Simulation summary

r2SCAN-D4//ωB97X-D3(BJ) predicts that electron-impact dissociative attachment of TaClBr2 gas forming TaClBr and Br⁻ (remark: not checked against measurements; a ground state's spin is unsure) has a thermochemical threshold energy at 0 K of 0.84 eV.
PBE0-D3(BJ)//ωB97X-D3(BJ) predicts that dissociative electron ionisation of an isolated SbF2Br molecule into SbFBr⁺, atomic fluorine and 2 outgoing electrons (remark: not checked against measurements) has a thermochemical threshold energy at 0 K of 12.95 eV.
ωB97M-V//ωB97X-D3(BJ) predicts that the gas-phase dissociative electron attachment e⁻ + Si(NMe2)(OH) → Si(NMe2)⁻ + OH (remark: not checked against measurements; a ground state's spin is unsure) has a thermochemical threshold energy at 0 K of 5.15 eV.
CCSD(T)//ωB97X-D3(BJ) gives the gas-phase dissociative ionization e⁻ + iPrCpH → C5H5 (SMILES [C]1=CC=CC1) + iPr⁺ + 2 e⁻ (parent molecule: 1-isopropylcyclopentadiene) a thermochemical threshold energy at 0 K of 11.89 eV.
B2GP-PLYP-D3(BJ)//ωB97X-D3(BJ) gives the gas-phase dissociative ionization e⁻ + ZrCpMe2 → ZrMe2⁺ + Cp + 2 e⁻ (remark: not checked against measurements) a thermochemical threshold energy at 0 K of 10.86 eV.
CCSD(T)//ωB97X-D3(BJ) predicts that the gas-phase dissociative electron attachment e⁻ + TaMe4 → TaMe3 + CH3⁻ (remark: not checked against measurements; a structure keeps a stray imaginary mode; a ground state's spin is unsure) has a thermochemical threshold energy at 0 K of 2.94 eV.
B2GP-PLYP-D3(BJ)//ωB97X-D3(BJ) gives O⁺ fragment ion production via e⁻ + MoOClI → MoClI + O⁺ + 2e⁻ in the gas phase (remark: not checked against measurements) a thermochemical threshold energy at 0 K of 20.53 eV.
r2SCAN-D4//ωB97X-D3(BJ) predicts that electron-impact dissociative attachment of GeCl2I gas forming GeClI and Cl⁻ (remark: not checked against measurements) has a thermochemical threshold energy at 0 K of -1.30 eV.
PBE0-D3(BJ)//ωB97X-D3(BJ) gives the gas-phase ion-pair formation e⁻ + ZnMe(nBu) → Zn(nBu)⁺ + CH3⁻ + e⁻ (remark: not checked against measurements) a thermochemical threshold energy at 0 K of 9.82 eV.
B2GP-PLYP-D3(BJ)//ωB97X-D3(BJ) predicts that the gas-phase dissociative ionization e⁻ + AlPhCl2 → AlCl2⁺ + Ph + 2 e⁻ (remark: not checked against measurements) has a thermochemical threshold energy at 0 K of 11.89 eV.
B2GP-PLYP-D3(BJ)//ωB97X-D3(BJ) predicts that the gas-phase dissociative electron attachment e⁻ + SnMe(NMe2)3 → Sn(NMe2)3⁻ + CH3 (remark: not checked against measurements) has a thermochemical threshold energy at 0 K of 0.37 eV.
r2SCAN-D4//ωB97X-D3(BJ) gives Cl⁺ fragment ion production via e⁻ + SnH3Cl → SnH3 + Cl⁺ + 2e⁻ in the gas phase (remark: not checked against measurements) a thermochemical threshold energy at 0 K of 16.94 eV.
r2SCAN-D4//ωB97X-D3(BJ) predicts that the gas-phase dissociative ionization e⁻ + TiCl3(NMe2) → TiCl3 + NMe2⁺ + 2 e⁻ (remark: not checked against measurements; a ground state's spin is unsure; the ion is taken intact, though it has a lower isomer) has a thermochemical threshold energy at 0 K of 11.79 eV.
PBE0-D3(BJ)//ωB97X-D3(BJ) predicts that dissociative electron attachment to gas-phase Ge(SiH3)2 forming SiH3⁻ and Ge(SiH3) (remark: not checked against measurements) has a thermochemical threshold energy at 0 K of 1.16 eV.
CCSD(T)//ωB97X-D3(BJ) predicts that electron-impact dissociative attachment of IrOF gas forming IrO and F⁻ (remark: not checked against measurements; some of this molecule's thresholds have a large triples correction; a ground state's spin is unsure) has a thermochemical threshold energy at 0 K of 2.18 eV.
CCSD(T)//ωB97X-D3(BJ) predicts that the gas-phase electron-impact dissociative ionization InH2(OH2) + e⁻ → H2O⁺ + InH2 + 2e⁻ (remark: not checked against measurements) has a thermochemical threshold energy at 0 K of 12.89 eV.
ωB97M-V//ωB97X-D3(BJ) predicts that the electron-induced heterolysis Ni(PF3)2 → Ni(PF3)⁺ + PF3⁻ in the gas phase (remark: not checked against measurements; the double hybrid and the other functionals disagree) has a thermochemical threshold energy at 0 K of 8.91 eV.
r2SCAN-D4//ωB97X-D3(BJ) predicts that the gas-phase dissociative ionization e⁻ + BCl(OEt) → BCl⁺ + OEt + 2 e⁻ (remark: not checked against measurements; a structure keeps a stray imaginary mode) has a thermochemical threshold energy at 0 K of 13.86 eV.
r2SCAN-D4//ωB97X-D3(BJ) gives the gas-phase dissociative electron attachment e⁻ + GeMeCl2 → GeMeCl + Cl⁻ (remark: not checked against measurements) a thermochemical threshold energy at 0 K of -0.74 eV.
CCSD(T)//ωB97X-D3(BJ) predicts that the gas-phase ion-pair formation e⁻ + AlH(NHMe) → AlH⁻ + NHMe⁺ (rearranged) + e⁻ (remark: not checked against measurements) has a thermochemical threshold energy at 0 K of 8.51 eV.
r2SCAN-D4//ωB97X-D3(BJ) gives the gas-phase dissociative electron attachment e⁻ + CuCp(OH) → CuCp⁻ + OH (remark: not checked against measurements; the double hybrid and the other functionals disagree; a structure keeps a stray imaginary mode) a thermochemical threshold energy at 0 K of 2.36 eV.
PBE0-D3(BJ)//ωB97X-D3(BJ) gives the gas-phase dissociative ionization e⁻ + BMe2I → BMeI⁺ + CH3 + 2 e⁻ (remark: not checked against measurements) a thermochemical threshold energy at 0 K of 10.91 eV.
PBE0-D3(BJ)//ωB97X-D3(BJ) gives the gas-phase dissociative ionization e⁻ + iPrCpH → C5H5⁺ (SMILES [C]1=CC=CC1) + iPr + 2 e⁻ (parent molecule: 1-isopropylcyclopentadiene) (remark: a ground state's spin is unsure) a thermochemical threshold energy at 0 K of 12.69 eV.
CCSD(T)//ωB97X-D3(BJ) gives dissociative electron ionisation of an isolated LaCl2(SH) molecule into LaCl2⁺, neutral SH and 2 outgoing electrons (remark: not checked against measurements) a thermochemical threshold energy at 0 K of 9.90 eV.